Computed values

When GaZnCr4S8 in I-4m2 is calculated with PBEsol+DMFT, the largest screened d-shell local moment in the paramagnetic phase is 3.217 μB and the largest equal-time local magnetic moment of any d shell is 3.430 μB.
When SnMn2MgO6 in R3 is calculated with r2SCAN+rVV10, the highest spin moment of any atom is 4.219 μB.
We ran HSE06+D3(BJ) on Pt2VS4Te2 in C2/m (remark: doubtful: it includes the strain energy of another functional's geometry) and found that its heat of formation is -0.52 eV/atom.
When a slab model of the (110) surface of CuNiCoTi (approximately 8 Å thick, with Mo on the outermost Cu sites) is calculated with HISS, the calculated energy band gap is 0.00 eV.
When the neutral molybdenum vacancy (VMo) (next to 1 S, 2 Se and 3 Te) in a sheet of ordered MoS0.5Se0.5Te (supercell of 36 atoms) is calculated with r2SCAN+D3(BJ), the net magnetic moment of the simulation cell (spin only) is 1.999 μB and the highest spin moment of any atom is 0.379 μB.
We ran WC on the (110) facet of Ni4PtFeMn4 in P4/m (film thickness 18.8 Å) and found that its electron work function is 3.52 eV.
When the (110) facet of AlRh2Mn in Fm-3m (film thickness 6.3 Å) is calculated with r2SCAN+rVV10, the electron work function is 4.67 eV.
When a slab model of the (001) surface of SnRuLa (roughly 10 angstroms thick, using the ordered phase's crystallographic axes, outermost lanthanum atoms replaced by lutetium) is calculated with SG4, the average DOS within approximately ±0.2 eV of the Fermi level is 0.680 states/eV per atom.